H_i in a melt-quenched a-InGaZnO$_4$ model, dT/dt = -3 K/ps during the quench, independent structural model 4 with 168 atoms; HSE06 + transition-state theory with r2SCAN prefactors (remark: a learned potential made the glass; the activation energy is too high, to judge by measurements); common logarithm of the defect's diffusion coefficient in cm² s⁻¹, charge state +1, 100 °C: -17.7; common logarithm of the defect's diffusion coefficient in cm² s⁻¹, charge state +1, 200 °C: -14.3; common logarithm of the defect's diffusion coefficient in cm² s⁻¹, charge state +1, 300 °C: -12.0; common logarithm of the defect's diffusion coefficient in cm² s⁻¹, charge state +1, 400 °C: -10.4